the surface reaction SiH$_{2}$I$_{2}$* → SiHI$_{2}$* + H* over NiSi(111) (Ni/Si termination) at an iPr-dad coverage of 0.6 per nm² (1.54 nm² cell, iPr-dad: 1,4-diisopropyl-1,4-diazabutadiene) was studied in rev-vdW-DF2 (remark: not checked against measurements; an adsorbed state may be short-lived), where its reaction energy for separately adsorbed reactants and products equals -0.10 eV.

The band of the symmetric Si-C stretch of CH3 bonded to Si (mixed with the symmetric Si-O stretch of O bonded to two Si; one mode per cell) at the reacting site before the step O-SiMe3* + ZnEt2 → O-ZnEt* + SiMe3Et (earlier: SiMe3(NMe2) binds at O-H and loses NMe2 as HNMe2) on hydroxylated (101) face of α-cristobalite SiO$_{2}$ with 4.9 OH nm⁻² present as single silanols (1.6 nm² supercell) was studied in DFT-PBEsol (remark: not checked against measurements; less sure, as it couples to atoms that were held), where its infrared intensity per cell for polarization perpendicular to the surface equals 4.9 km/mol.

the reaction Ru(C2H5)Cp(CO)2* → Ru(C2H5)Cp(CO)* + CO* on Ru(10-15) precovered with 4.1 C2H5 per nm² (1.69 nm² surface supercell) was studied in optB88-vdW//rev-vdW-DF2 (remark: the same calculation in rev-vdW-DF2 missed its lab check on clean surfaces' barriers; it binds differently on the clean surface), where its ΔE$_{a}$,app (covered − clean), with gas-phase reference states equals 1.40 eV.

Within harmonic transition-state theory on rev-vdW-DF2, the reaction Mo(CH2CHCH2)Cp(CO)2* → Mo(CH2CHCH)Cp(CO)2* + H* on Mo(110) precovered with 4.6 O per nm² (1.75 nm² surface supercell) (remark: this method missed its lab check on clean surfaces' barriers; any barrier to entering the layer is left out; may be too fast, as any rise to the separated fragments isn't counted) is found to have a log10(s$_{r}$) at 300 °C, with s$_{r}$ the reactive sticking coefficient without blocking by the layer of 0.0.

Within RPBE on r2SCAN geometries, a platinum-for-nitrogen substitution in molybdenum mononitride (MoN) [Pnma] (remark: not checked against measurements; the perfect host can distort, which makes this less sure) is found to have a Pt impurity formation energy, referenced to bulk Pt and N$_{2}$ of 5.09 eV.

Interstitial hydrogen neighboring a magnesium-for-indium substitution in indium monophosphide (InP) (ground-state structure at each charge state q) was studied in DFT-HSE06, where its V$_{rel}$ (q = 0) equals 8.8 Å3, its rate of change of formation energy with (001) in-plane biaxial tensile strain at charge 0 equals -35 meV/%, its strain derivative of the defect formation energy for uniaxial stress along [110] (tensile strain positive), charge state 0, minimum over defect orientations equals -20 meV/% and its maximum ∂E$_{form}$/∂ε over orientations, uniaxial tension along [110] with lateral relaxation, charge state 0 equals -15 meV/%.

Within RPBE//rev-vdW-DF2, the reaction CH4* → CH3* + H* on Si-terminated NbSi2(10-12) precovered with 3.9 Cl per nm² (1.53 nm² cell) is found to have an intrinsic activation energy of the surface step, from the adsorbed reactant of 1.60 eV, an E$_{TS}$ − E(separately adsorbed products) of 1.61 eV, an apparent activation barrier, referenced to the gas-phase reactant of 1.68 eV and a ΔE$_{a}$,app (covered − clean), with gas-phase reference states of 0.24 eV.

the gas-phase abstraction pathway from TiI₄ + GeH₃ to TiI₃ + GeH₃I was studied in PBE0-D3(BJ)//ωB97X-D3(BJ) (remark: the same calculation in ωB97M-V missed its lab check on transition metals' reaction enthalpies), where its enthalpy change of the reaction at 298 K equals -57.4 kJ/mol.